[N12] Ba2SrB2O6 (C2/m), (100) surface, 8.5 Å film: surface energy = 0.69 J/m²